Calculated properties

Formula; Symmetry; Method; Remark; Result; experiment
Sr4Zn3Ga; Pm; DFT (r2SCAN); -; B0 28 GPa; -
C2S7Cl6; P-1; r2SCAN+D4; -; calculated Eg (direct) 3.15 eV; -
CrIn3O6(21-31); R-3; DFT (r2SCAN); -; γ_surf 1.40 J/m²; -
V3MgO7; Pnma; r2SCAN+U; the magnetic order is undecided; "largest atom-resolved magnetic moment 0.72 Bohr magnetons; saturation magnetization 0.00 T; magnetic energy difference ΔE = E_other − EFM (lowest-energy other order) 0.0 meV per magnetic atom"; -
orthorhombic SnMgN2; -; DFT (r2SCAN); -; "ρ_calc 5.10 g cm⁻³; energy relative to competing phases -111 meV per atom; energy of cohesion 4.14 eV atom⁻¹"; -
Mg4Te3Se; P-4m2; r2SCAN+rVV10; -; net spin moment 0.00 Bohr magnetons per atom; -
Ti3MgN4(2 0 1); Cmmm; DFT (r2SCAN); -; work function φ 2.78 eV; -
SiTe; Fm-3m; r2SCAN+rVV10; -; volume per atom 23.9 Å^3/atom; -
Al2BaSb2O7(10-14); R32; DFT (r2SCAN); perhaps lowered by a distortion; γ_surf 0.90 J/m²; -
Sr2BN2F; Pnma; r2SCAN+rVV10; -; "ρ_calc 3.99 g cm⁻³; energy relative to competing phases -16 meV per atom; energy of cohesion 5.53 eV atom⁻¹"; Sr2BN2F (orthorhombic): density = 3.933 g/cm³ (X-ray density)
B19 RhMo; -; DFT (r2SCAN); -; "ρ_calc 11.40 g cm⁻³; energy relative to competing phases 0 meV per atom; energy of cohesion 5.73 eV atom⁻¹; density of states at the Fermi level 0.74 per eV per atom"; -
Ba3CoO5; I4/mcm; r2SCAN+U; -; "largest atom-resolved magnetic moment 2.95 Bohr magnetons; saturation magnetization 0.00 T; magnetic energy difference ΔE = E_other − EFM (lowest-energy other order) -1 meV per magnetic atom"; -
VCa2O3; C2/m; r2SCAN+U; -; enthalpy of formation -2.89 eV atom⁻¹; -
Sn2Te3(0001); P-31m; r2SCAN+rVV10; -; γ_surf 0.14 J/m²; -
Ba2HBr2F; P4/nmm; first-order quasi-harmonic phonons in HSE06 (with r2SCAN's k-mesh correction); -; "fraction of the positive contribution to thermal expansion canceled by modes with negative Grüneisen parameters at room temperature (HSE06) 0.00 %; HSE06 axial thermal expansivity along a at room temperature 26.4 ×10⁻⁶ K⁻¹; b-axis CTE (HSE06, 300 K) 26.4 ×10⁻⁶ K⁻¹; c-axis CTE (HSE06, 300 K) 22.4 ×10⁻⁶ K⁻¹; minimum linear thermal expansion coefficient over all directions at room temperature (HSE06) 22.4 ×10⁻⁶ K⁻¹; highest linear CTE in any direction at room temperature from HSE06 26.4 ×10⁻⁶ K⁻¹"; -
Co6Si2B; P-62m; PBEsol+DMFT at 600 K with a fixed double counting, paramagnetic; -; "band gap of the paramagnetic state from DMFT 0.0 eV; DMFT mass enhancement 1.76; Sommerfeld coefficient γ per formula unit from DMFT 67.4 mJ/(mol K²); largest DMFT instantaneous on-site magnetic moment (z component) 1.46 Bohr magnetons; largest long-time local moment (z component, paramagnetic DMFT) 0.45 Bohr magnetons"; -
zinc-blende RuN(1 1 0); -; DFT (r2SCAN); -; work function φ 5.11 eV; -
palmierite-type V2Sr3O8(10-11); -; r2SCAN+rVV10; -; γ_surf 0.90 J/m²; -
Ga8SbAs7; F-43m; r2SCAN+rVV10; -; "ρ_calc 5.38 g cm⁻³; energy relative to competing phases 19 meV per atom; energy of cohesion 3.42 eV atom⁻¹"; -
Sc2Se2S; C2/m; a photovoltaic cell's simulation (drift-diffusion, with HSE06's gap and AMSET on r2SCAN's bands); -; "PV cell efficiency (lamp illumination) 1.35 %; PV cell fill factor in lamplight 65 %; short-circuit responsivity under the lamp spectrum 51 mA/W; PV cell open circuit voltage under lamp irradiation 0.40 V"; -
Na2BH4Br; R3m; DFT (r2SCAN); -; calculated Eg (direct) 5.74 eV; -
AgSbS(1 0 0); Pnma; r2SCAN+rVV10; -; valence band maximum below the vacuum level 4.83 eV; -
Mn12Ge5(1 1 2); I4/m; DFT (r2SCAN); -; γ_surf 1.38 J/m²; -
SnGaO3; P-31m; hybrid DFT (HSE06); -; calculated band gap Eg 2.87 eV; -